Simulation summary

formula & symmetry & case & theory & remark & result \\
\hline
beta-Ga2O3 & C2/m & point defect C_{i}, M_tot = 1 μ_B at q = +3, M_tot = 0 μ_B at q = +2, metastable state at q = +3 & HISS & one charge is never the lowest (negative U); other motions may carry the capture; one vibration describes it poorly; such barriers missed their lab check, and real ones can be far lower & Marcus barrier for conduction-band electron capture by the +3 charge state 0.28 eV \\
zinc blende AlAs & - & point defect Ti_{Al}, q = +1, n_def = 1 × 10²⁰ cm⁻³, no scattering by free carriers & r²SCAN + T-matrix and Boltzmann transport & this method missed its lab check on dopants that give free carriers; the defect's scattering is probably a little low & κ_lat at 300 K with boundary scattering (L = 20 nm) 7.44 W/m·K; κ_lat at 300 K with boundary scattering (L = 100 nm) 16.3 W/m·K; κ_lat at 300 K with boundary scattering (L = 1000 nm) 30.4 W/m·K \\